crystal  space group  case  method  remark  formation energy from the elements [eV atom⁻¹]
Cu2HgHfS3Se  Cm  -  hybrid DFT (HSE06)  doubtful: it includes the strain energy of another functional's geometry  -0.73
CdAuF5  P-1  -  rVV10  doubtful: it includes the strain energy of another functional's geometry  -1.60
tetragonal ordered PtIn0.2Al0.8  P4/mmm, No. 123  -  DFT-LDA  -  -0.87
trigonal Pb2Ge3C  P3m1, No. 156  -  DFT (r2SCAN)  -  0.56
Ir4NiCu5  P3m1  -  DFT (r2SCAN)  -  0.10
Pt5Cu  Cmmm  -  DFT (r2SCAN)  -  -0.10
tetragonal PtIr4Al5  P4/m, No. 83  -  DFT-LDA  doubtful: it includes the strain energy of another functional's geometry  -0.94
rhombohedral ordered CdS0.2Te0.8  R-3m, No. 166  -  DFT (PBEsol)  -  -0.28
CdBAsO5  P3121  -  DFT (PBEsol)  -  -1.63
tetragonal Co8Pt  I4/mmm, No. 139  -  MACE-MPA-0 (machine-learned potential)  -  -0.01
ZrPt5Co2  I4/mmm  spins ferromagnetic  OFR2  doubtful: it includes the strain energy of another functional's geometry  -0.52
trigonal CaLa2Se3  P-3m1, No. 164  -  vdW-DF3-opt2  -  -2.04